{"formula": "gas-phase reaction Ti(NMe2)3(acac) → Ti(NMe2)2(acac) + NMe2", "case": "acac: acetylacetonato", "xc": "a collision-limit estimate on ωB97M(2)//PBE0-D3(BJ)", "remark": "not checked against measurements", "maximum possible log10 k∞ at 200 °C, k∞ in s⁻¹": -9.9, "maximum possible log10 k∞ at 300 °C, k∞ in s⁻¹": -4.7, "maximum possible log10 k∞ at 400 °C, k∞ in s⁻¹": -1.0}
{"formula": "gaseous InMeBr2", "case": "name: dibromo(methyl)indium", "xc": "ωB97M-V//ωB97X-D3(BJ)", "ΔE_relax (cation, neutral geometry → cation geometry) [eV]": -0.78, "anion relaxation energy (E_relaxed − E_neutral geometry) [eV]": -1.38}
{"formula": "*Ti(CH₃)Br₃ → *TiBr₃ + *CH₃ on the Al-terminated (110) facet of Al₃Ti", "xc": "r2SCAN+rVV10//rev-vdW-DF2", "remark": "the same calculation in rev-vdW-DF2 missed its lab check; a stray imaginary mode, so a lower structure may lie near; may include the slab's own magnetism; no saddle was found on the path", "energy barrier of the proposed pathway from the adsorbed reactant [eV]": 0.43}
{"formula": "amorphous In-Ga-Zn oxide (In:Ga:Zn = 1:2:1)", "case": "O atom (bonded to 2 Ga and 1 Zn at 1.83 to 1.95 Å), defect-free, quenched sample 2", "xc": "HSE06 on r2SCAN geometries", "remark": "such values missed their lab check; a learned potential made the glass", "¹⁷O C_Q [MHz]": 4.07}
{"formula": "amorphous InGaZnO4", "case": "Ga atom (with a share of the trapped electrons; neighbours O at 1.93, 1.94, 2.07 and 2.31 Å; nearest metal Ga at 2.49 Å; 4.91 Å from the defect) at an O vacancy holding one H (charge -1; as H on metal; the missing O was bonded to 2 Ga and 1 Zn; nearest metals Ga at 1.9 Å, Zn at 2.1 Å, Ga at 2.7 Å, Ga at 3.1 Å and Zn at 3.4 Å)", "xc": "r²SCAN", "remark": "not checked against measurements; a learned potential made the glass; it may ionize in a larger cell; metals trap two of the electrons, and in HSE06 such forms are almost never as stable as charge +1; without the cell's charged background, about 0.2 eV higher per unit of positive charge; with the core hole its sign may differ", "ΔEB(Ga 1s, initial state) with respect to the pristine-film Ga average [eV]": -0.04, "initial-state ΔBE(Ga 1s) vs. the same atom without the defect [eV]": -0.37}
{"formula": "second intermediate of V-O bond breaking in the aqueous etching of V₂O₅ by H₃PO₄ (modeled with the VO(OH)₂-OVO(OH)₂ cluster)", "case": "3 further explicit waters, etchant at 1 mol/L, a path on which the metal first binds the new group; at this point: with the bond whole and a new group other than water on the metal", "xc": "ωB97M-V/SMD//B3LYP-D4", "V-O WBO (bond to leaving group)": 0.39, "intrinsic atomic orbital (IAO) charge on the V center [e]": 1.42, "IAO partial charge of the leaving oxygen atom [e]": -0.78}
{"formula": "CH₃C(CH₂)OH adsorbed on the Cu(111) surface", "xc": "detailed balance with unit sticking on r2SCAN+rVV10//rev-vdW-DF2", "remark": "the same calculation in rev-vdW-DF2 missed its lab check on binding energies", "log10 of the desorption rate constant in s⁻¹ at 200 °C": 8.0, "log10 of the desorption rate constant in s⁻¹ at 300 °C": 9.4, "log10 of the desorption rate constant in s⁻¹ at 400 °C": 10.3}
{"formula": "a free-standing (011) film of 8 cation layers cut from polar orthorhombic (Pca21) HfO2", "case": "polar axis c, with 3 NH3 taken up on each face per 37 Å² cell", "xc": "one-shot HSE06 on r2SCAN+rVV10 orbitals and geometries", "remark": "not checked against measurements; some molecules are loosely bound and turn easily; sensitive to the arrangement of H; the k-mesh can miss a band edge", "electron affinity (EA) based on the bulk conduction band edge, on the face with positive polarisation charge [eV]": -0.83, "Eea relative to the bulk conduction-band edge (negatively polarised face) [eV]": 0.35}